{"formula": "adsorbed HI on bare Ru(0001)", "case": "coverage 0.99 per nm², intact", "xc": "rev-vdW-DF2", "remark": "at best metastable, as a reacted form is lower in r2SCAN+rVV10", "shortest interfacial I-Ru bond, adsorbate I to substrate Ru [angstrom]": 2.68}
{"formula": "HI adsorbed on bare RuAl(110)", "case": "coverage 1.00 per nm², intact", "xc": "vdW-DF2", "remark": "at best metastable, as a reacted form is lower in r2SCAN+rVV10", "shortest interfacial I-Ru bond, adsorbate I to substrate Ru [angstrom]": 2.91}
{"formula": "HI on Ru/Si-terminated RuSi(110) (CsCl prototype)", "xc": "rev-vdW-DF2", "nearest-neighbour I_ads–Ru_surf distance [angstrom]": 2.75, "d(I–H) in the adsorbate [angstrom]": 1.65}